| formula | space group | system | method | remark | result |
|---|---|---|---|---|---|
| CH2C(C)C adsorbed on Ru(10-15) | - | - | optB88-vdW//rev-vdW-DF2 | the same calculation in rev-vdW-DF2 missed its lab check | formation energy (against CH4(g) and H2(g)) 4.04 eV |
| CHC(O)CH2O adsorbed on the Cu(111) surface | - | - | rev-vdW-DF2 | this method missed its lab check | formation energy (against CH4(g), H2O(g) and H2(g)) 5.02 eV |
| CF3C(O)2CC(CF3)O adsorbed on the Rh(211) surface | - | - | rev-vdW-DF2 | this method missed its lab check | formation energy (against H2O(g), CH4(g), HF(g) and H2(g)) 9.62 eV |
| BHF adsorbed on Ir(211) | - | - | rev-vdW-DF2 | this method missed its lab check; some starts fell apart, so it may be short-lived | formation energy (against BH3(g), HF(g) and H2(g)) -2.72 eV |
| substitutional fluorine impurity (F_O) in amorphous In-Ga-Zn-O of composition In:Ga:Zn = 2:1:2 | - | on a fourfold O site with Zn (2.00, 2.10 Å) and In (2.15, 2.18 Å) neighbors in the pristine host, Fermi energy at the conduction band edge, with respect to ½F2 and ½O2 | HSE06 | a learned potential made the glass; not checked against measurements; one site in one model | formation energy (charge +1) -1.18 eV |
| Mo(N(CH3)2) adsorbed on Mo(321) | - | - | RPBE//rev-vdW-DF2 | the same calculation in rev-vdW-DF2 missed its lab check | formation energy (against Mo(s), CH4(g), NH3(g) and H2(g)) 1.96 eV |
| interstitial O in amorphous InGaZnO4 of low density (4.75 g/cm³) | - | at a site where it rests at charge 0 as a peroxide ion, with O bonded to In at 2.17 Å, In at 2.25 Å, and O bonded to Zn at 2.09 Å, In at 2.16 Å, Fermi level at the conduction band minimum, against ½O2 | HISS | a learned potential made the glass; not checked against measurements, and a related check on crystals missed; a single hole may be bound too weakly; one site in one model; includes a lasting rearrangement of the glass | formation energy (charge -1) -0.29 eV |
| CH2OH* on Si-terminated C54-TiSi2(111) | - | - | RPBE//rev-vdW-DF2 | the same calculation in rev-vdW-DF2 missed its lab check | formation energy (against CH4(g), H2O(g) and H2(g)) 1.81 eV |
| W | Im-3m, cubic | vacancy | r2SCAN | this method missed its lab check on diffusion in compounds, but not in pure metals | formation energy 3.62 eV |